First-principles data

With Stillinger-Weber (force field), we obtain for Hg₅Se₂Te₃ (No. 5) a volume per atom of 31 Å^3/atom.

With r2SCAN meta-GGA, we obtain for a (001)-oriented slab of Pt₂GeSi (about 11 Å thick (on the ordered crystal's own axes), with Pb for the outermost Si) a workfunction of 3.9 eV.

Calculations on hafnium titanate (No. 13) with BLYP yield a calculated VBM–CBM gap of 2.7 eV. As measured, HfTiO4 (orthorhombic, Pbcn) has an optical gap of 3.42 eV (nanostructure, nanocrystalline sputtered film, allowed indirect transition, optical transmission).

Calculations on the (112̄0) facet of AgAuCuSn (No. 156) (4.2 Å film) with DFT (PBEsol) yield a workfunction of 4.4 eV.

Calculations on Sn2GeSiO8 (P2/m) with HSE06@PBE yield a calculated maximum bandgap in the neighbourhood of the Fermi energy of 3.315 eV and a calculated HOMO-LUMO energy gap ΔEHL of 3.315 eV.

Calculations on Sn₂S₃Se (No. 166) with DFT (PBEsol) yield a volume per atom of 24 Å^3/atom.

Calculations on the (001) facet of zirconium titanate (No. 4) (15.2 Å film) with DFT (PBEsol) yield a nearest-neighbor distance averaged over all atoms of 1.969 Å, a film thickness (nucleus to nucleus) of 14.37 Å and a shortest nearest-neighbor distance of 1.874 Å.

With DFT (PBEsol), we obtain for Cd_In (next to 1 Ga, 2 S and 1 Se) in In₂Ga₂S₃Se (No. 6) (1 in 8) (remark: doubtful: it includes the strain energy of another functional's geometry) a substitution energy E_sub of 2.1 eV.

With r2SCAN meta-GGA, we obtain for Ga_Al (11-fold site) in Pt₂Al₃ (No. 164) (1 in 18) a unit-cell parameter a of 4.206 Å, a c of 5.199 Å, a mean dopant–neighbour distance over the 11 closest atoms of 2.811 Å and a relative change in volume per atom of 0.119 %.

Calculations on Te substituting for Sb (site 4 of 8) in In3Al5Sb8 (Pm) (1 in 16) with DFT (PBEsol) (remark: doubtful) yield a substitution energy E_sub of 0.3 eV.

Calculations on a two-dimensional crystal of stibnite antimony(III) sulfide (No. 62) (3 layers) with r2SCAN+D3(BJ) yield a calculated direct band gap of 1.652 eV. In experiments on bulk Sb2S3 (Pnma), the smallest direct gap is 1.72 eV (single crystal, direct, optical absorption).

Calculations on HfPtSi (No. 62) with DFT (PBEsol) yield a calculated HOMO-LUMO energy gap ΔEHL of 0.000 eV.

Calculations on the (001) facet of NiAl₅ (No. 10) (19.4 Å film) with DFT-LDA (remark: doubtful: the cells may differ in a second way, such as a distortion that only some of them made, so their differences needn't come from the stated change) yield an electronic density of states near the Fermi level (within about 0.2 eV) of 0.390 states/eV per atom.

With HSE06@PBE, we obtain for SiGe (No. 1) a calculated maximum bandgap in the neighbourhood of the Fermi energy of 1.191 eV and a calculated HOMO-LUMO energy gap ΔEHL of 1.191 eV. Experimentally, Si0.5Ge0.5 (alloy, amorphous) has an optical gap of 1.43 eV (film, hydrogenated a-Si,Ge:H, about 50 at.% Ge, magnetron sputtered, Tauc plot).

Calculations on a two-dimensional crystal of platinum disulphide (No. 164) (1 layer) with rVV10 yield an ionization energy of 6.5 eV.

With PBE+D3, we obtain for a neutral Bi-on-Te antisite (site 2 of 6) in a sheet of Bi3SbTe6 (20-atom cell) (remark: doubtful: the moment doesn't fit the electron count, so bands are partly filled on this k-mesh) a net magnetic moment of the simulation cell (spin only) of 0.752 Bohr magnetons and a largest on-site spin moment of 0.196 Bohr magnetons.